{"compound": "Ca3Ni2O5", "space_group": "Immm, No. 71", "method": "r2SCAN+rVV10", "net magnetic moment [μB per atom]": 0.00}